Calculated properties

AlAs8Ga7 in F-43m, cubic, Re-on-Ga substitution (ReGa), an ordered alloy, on the 4a site with 4 As neighbours at a mean 2.46 Å; DFT-HSE06; maximum stable charge state: 1 e; lowest stable charge state q: 0.00 e
Si(111) with a full layer of Cl, one on each top Si atom, etch step (*Si)3SiCl + H(g) → (*Si)2SiHCl + *Si• (H• breaking the Si-Si back bond), 1.15 nm² cell; HSE06-D3(BJ)//r2SCAN+rVV10 with a CCSD(T) cluster correction (remark: this method missed its lab check on barriers; semilocal DFT tends to lower or remove radicals' barriers; the saddle may be that of another motion); energy barrier from the adsorbed state: 0.30 eV; transition state energy with respect to the separated reactants: 0.29 eV; reverse barrier: 0.75 eV; highest overall barrier between any state and a later state on the energy profile: 0.30 eV
interstitial H in amorphous In-Si oxide (In:Si = 14:1); DFT-r2SCAN (remark: a learned potential made the glass; not checked against measurements); std. dev. over sites of the lowest single-hop barrier for the proton to move to another O, charge +1: 0.14 eV
cubic diindium trioxide, C-F pair (CO–FO), charge 0, spin 1/2, about C1 symmetry, nucleus: In with 4 O at 2.11 to 2.23 Å and 1 C at 2.17 Å, 2.17 Å from the atom with the most spin; PBEsol on HSE06 geometries (remark: this charge is never the stable one); N↑ − N↓ in the atom's Voronoi cell: 0.016 electrons
gaseous MoCl4(NMe2), name: tetrachloro(dimethylamido)molybdenum; G0W0@ωB97X-D3(BJ)//ωB97X-D3(BJ) (remark: not checked against measurements); negative of the energy of occupied level 1 relative to vacuum, counted from the highest, degenerate levels grouped: 8.9 eV; negative of the energy of occupied level 2 relative to vacuum, counted from the highest, degenerate levels grouped: 10.3 eV; negative of the energy of occupied level 3 relative to vacuum, counted from the highest, degenerate levels grouped: 10.4 eV; negative of the energy of occupied level 4 relative to vacuum, counted from the highest, degenerate levels grouped: 11.0 eV; negative of the energy of occupied level 5 relative to vacuum, counted from the highest, degenerate levels grouped: 11.2 eV; negative of the energy of occupied level 6 relative to vacuum, counted from the highest, degenerate levels grouped: 11.8 eV
amorphous In-Ga-Zn oxide (In:Ga:Zn = 2:3:1), O atom (bonded to 2 In and 2 Ga at 1.84 to 2.30 Å), defect-free, quenched sample 8; LAK on r2SCAN geometries (remark: such values missed their lab check; a learned potential made the glass; the sign means little, as η is near 1); electric quadrupole coupling constant C_Q of the O-17 nucleus: 3.21 MHz
initially unpassivated iridium (100) surface with chlorine adsorbed to an areal density of 0.9 atoms/nm², reaction HCl(g) → Cl(surface) + 1/2 H2(g), 1.18 nm² cell; rev-vdW-DF2//r2SCAN+rVV10 (remark: r2SCAN+rVV10 missed its lab check); mean energy change of the reaction on going from zero to this coverage: -1.21 eV
(111)-oriented germanium in which every top surface atom carries one H atom, etch step (*Ge)GeHCl2 + H2O(g) → *GeH + GeHCl2(OH)(g) (H2O breaking the last Ge-Ge back bond), 1.25 nm² cell; r2SCAN+rVV10 (remark: its k-points omit Γ, so the gap may be too wide); bottom of the slab's unoccupied states relative to vacuum at the end of the step, with any evolved gas removed: -3.20 eV
bond scission of adsorbed CH3C(CH)(CH2)NH2 that gives CH3C(C)(CH2)NH2* and H* on platinum (111); RPBE//rev-vdW-DF2; intrinsic activation energy of the surface step, from the adsorbed reactant: 0.83 eV
2D NbOI2 (monolayer, NbOI2 prototype), at +4% strain along the halogen-bridged axis with the other axis held, in a form with no polar shift, on the polar form's lattice; DFT-r2SCAN (remark: not checked against measurements); E − E_polar: 41.50 meV per 8-atom cell
rearranged form of amorphous HfO2 with F, then modified (added HF: 0.8 per nm²), recoil ejection of H from the surface, kick along the outward normal to the H atom, which has 1 H-O bond to the surface and lies 2.64 Å below the highest atom, 1.19 nm² cell at 0 K; r2SCAN+rVV10 on r2SCAN geometries (remark: not checked against measurements; a learned potential made the glass); unrelaxed binding energy of H (cost of removal as a neutral atom, all atoms fixed): 5.51 eV
monolayer GaSe-type AlSe on a polar monolayer of CuInP2Se6, √3×√3 on 1×1 cells, rotated by 30°, the polar layer strained to fit, the polar layer's dipole away from GaSe-type AlSe, which lies on its side without the Cu; HSE06 on r2SCAN+rVV10 geometries (remark: not checked against measurements); valence band offset (GaSe-type AlSe's edge minus the polar layer's): 0.209 eV; valence band edge of GaSe-type AlSe relative to the vacuum below the polar layer: -5.927 eV; conduction band offset (GaSe-type AlSe's edge minus the polar layer's): 0.883 eV; conduction band edge of GaSe-type AlSe relative to the vacuum below the polar layer: -3.266 eV
amorphous In-Ga-Zn oxide (In:Ga:Zn = 5:1:3), O atom (bonded to 3 In and 1 Zn; 2.75 Å from the defect) (the lower in shift of 2 such) at an O vacancy with one H 2.5 Å away (charge -1; as H on metal; the missing O was bonded to 2 In, 1 Ga and 1 Zn; the metals nearest to the vacant site are In at 1.8 Å, In at 1.9 Å, In at 2.7 Å, In at 3.3 Å and Ga at 3.6 Å); DFT-r2SCAN (remark: not checked against measurements; a learned potential made the glass; it may ionize in a larger cell; metals trap two of the electrons, and in HSE06 such forms are almost never as stable as charge +1; without the cell's charged background, about 0.2 eV higher per unit of positive charge; with the core hole its sign may differ); initial-state O 1s core-level binding energy shift relative to the O average in the defect-free film: 0.18 eV; initial-state contribution to the O 1s binding energy shift, referenced to the same atom with no defect present: 0.19 eV
amorphous Ta2O5 surface bearing 4.7 OH per square nanometer, etch step *Ta + *OH + HF(g) → *Ta-F + H2O(g) (HF turning OH into H2O), at a site with one Ta that starts bonded to O at 1.90, O at 1.90, O at 1.90, O at 2.04, O at 2.09 and O at 2.10 Å, 1.27 nm² cell; HSE06-D3(BJ)//r2SCAN+rVV10 (remark: one patch of a glass that a learned potential made; the surface is metastable, as it has a lower form); calculated E_g of the thin slab before reaction, surface states included: 4.80 eV; E_HOMO − E_vac of the slab before reaction: -7.42 eV; slab LUMO energy vs. vacuum before the reaction step: -2.62 eV; calculated HOMO–LUMO gap of the thin slab after the step (including surface states, any gaseous product removed): 4.76 eV; top of the slab's occupied states relative to vacuum at the end of the step, with any evolved gas removed: -7.75 eV; bottom of the slab's unoccupied states relative to vacuum at the end of the step, with any evolved gas removed: -2.99 eV
amorphous In-Ga-O with In:Ga = 1:5, Ga atom (bonded to 4 O at 1.79 to 1.87 Å), defect-free, quenched sample 8; r2SCAN with semicore states (remark: such values missed their lab check; a learned potential made the glass); ⁷¹Ga C_Q: -29.8 MHz
fluorite calcium difluoride, diffusion of interstitial Cu, path: the lowest for long-range travel, charge +2; DFT-r2SCAN (remark: a rival form or path lies close; the supercell may bias an open shell's anisotropy; not checked against measurements); minimum eigenvalue of ΔP_ij = P_ij(saddle) − ⟨P_ij(ground state)⟩, averaged over orientations, P being the elastic dipole tensor (positive for expansion): 1.5 eV; ΔP_2 (ΔP_1 ≤ ΔP_2 ≤ ΔP_3), principal values of the saddle-point elastic dipole minus the orientation-averaged ground-state dipole, positive = expansive: 6.8 eV; max. principal value of the migration dipole tensor, transition state minus orientational average of the ground state (> 0 for expansion): 11.5 eV
product complex of the gas-phase reaction Zr(N(CH3)2)4 + C6H5OH → Zr(OC6H5)(N(CH3)2)3 + HN(CH3)2, singlet; second reactant: a molecular model of a phenolic hydroxyl; surface modeled: an oxidised carbon mask, or a resist; ωB97X-D3(BJ); S_rel (298 K, 1 bar, separated reactants as zero): -195.0 J/(mol K); net charge of the first reactant fragment from Hirshfeld population analysis: 0.19 e
Ti5Si3 in P63/mcm, B trapped at a vacancy of Si, B next to 9 Ti; DFT-r2SCAN; B vibrational energy ħω (lowest of three modes, frozen host lattice): 42 meV; B vibrational energy ħω (middle of three modes, frozen host lattice): 46 meV; highest vibrational mode energy ħω of B (host atoms fixed): 52 meV
NbC in Fm-3m, in tension along [100], other stresses relaxed; DFT-r2SCAN (remark: this method missed its lab check; in r2SCAN an instability sets in before the peak); theoretical tensile strength, taken at the first true-stress peak: 39.8 GPa; theoretical strength as a fraction of the modulus of elasticity E: 0.063
H2(ads) → 2 H(ads) on the Rh(111) surface with a preadsorbed MeCp coverage of 2.5 nm⁻², 1.57 nm² cell; optB88-vdW//rev-vdW-DF2 (remark: the same calculation in rev-vdW-DF2 missed its lab check on clean surfaces' barriers; no saddle, as the path falls straight to the products); energy at the proposed path's maximum minus that of the non-interacting adsorbed products: 0.78 eV
Ru(CO)4 on Ru(0001) with 9.8 preadsorbed H atoms per nm², 1.02 nm² cell; rev-vdW-DF2 (remark: a ligand is bound by another atom than usual; it may split as it lands); change in surface work function after adsorption: 0.31 eV
rutile titanium(IV) oxide in P42/mnm, tetragonal, Mg-H pair (Mg_Ti–H_i), charge -1, C1 symmetry, local vibrational mode: the 2nd highest of 2, a bend or wag of H across its bond to O; DFT-r2SCAN (remark: the perfect host has unstable modes in r2SCAN); harmonic frequency: 1053 cm^-1; ω_harm (¹⁶O→¹⁸O, one O at 0.97 Å from defect H): 1051 cm^-1
amorphous Ga-Zn-O with Ga:Zn = 2:1, O atom (of a hydroxyl; neighbours Ga at 1.95 Å (which has 5 O), Zn at 2.10 Å (4 O), Zn at 2.10 Å (5 O); H at 1.000 Å; 1.0 Å from the defect) at interstitial H (charge +1; as a hydroxyl; nearest metals Ga at 2.4 Å, Zn at 2.5 Å, Zn at 2.5 Å, Ga at 2.7 Å and Ga at 2.8 Å), 1 eV broadening, energy scale calibrated to ZnO's measured peak; r2SCAN with a full core hole (remark: not checked against measurements; a learned potential made the glass); σ_peak of the O K-edge absorption (single peak): 1.68 Mb
oxygen vacancy with added fluorine near the interface between Si4O5N2 and (001) silicon, 1.5 Å into the amorphous Si4O5N2 from interface 1; DFT-HSE06 (remark: one site in one model; not checked against measurements); energy required to remove F as a free atom with E_F at the top of the Si valence band: 4.83 eV; F binding energy with respect to the isolated atom, Fermi energy at the centre of the Si band gap (positive if binding is favourable): 4.27 eV